Calculations on orthorhombic NbO10Ta2V [#38] with HSE06 yield a calculated widest gap near the Fermi level of 3.364 eV and a calculated gap between filled and empty levels of 3.364 eV.
Calculations on triclinic AsSbSnSr2 [#2] with HSE06 yield a calculated widest gap near the Fermi level of 0.731 eV and a calculated gap between filled and empty levels of 0.731 eV.